{"formula": "clean (0001) facet of Ru", "case": "reaction Ru(tmm)(CO)3 → C7H5O3Ru* + H* (by C-H scission; Ru(tmm)(CO)3 = tricarbonyl(trimethylenemethane)ruthenium) at a full inhibitor layer of bis(dimethylamino)dimethylsilane (bound by SiMe2(NMe2)2 → SiC6H17N2* + ½ H2; 1.9 per nm²), surface cell area 1.57 nm²", "xc": "optB88-vdW//r2SCAN+rVV10", "remark": "not checked against measurements; the inhibitors move aside, over an unknown barrier", "reaction energy from the separated reactants to the adsorbed products [eV]": -0.02}
{"formula": "the reaction CH2CH(CH2)O* → CH2CHCH2* + O* on Mo(321)", "xc": "r2SCAN+rVV10//rev-vdW-DF2", "remark": "not checked against measurements", "ΔE of reaction with adsorbates at infinite separation [eV]": -1.70}
{"formula": "the reaction Rh(cod)(Cp)* + O* → Rh(cyclo[CCHCHCHCH])(cod)* + OH* on Rh(111)", "case": "cod: 1,5-cyclooctadiene", "xc": "rev-vdW-DF2", "remark": "this method puts whole depositions too far uphill", "ΔE of reaction with adsorbates at infinite separation [eV]": -1.65}
{"formula": "OH-terminated amorphous SiO2 (4.1 OH nm⁻²)", "case": "reaction [C4H9O3P]H* + MoF6 → [C4H9O3P]MoF5* + HF at a full inhibitor layer of butylphosphonic acid (bound by BuPO3H2 + OH* → PC4H10O3* + H2O; 3.4 per nm²), surface cell area 1.45 nm²", "xc": "rev-vdW-DF2//r2SCAN+rVV10", "remark": "not checked against measurements; one patch of a glass that a learned potential made; the slab has a lower form", "overall energy change of reaction from isolated reactants to isolated products [eV]": 0.41}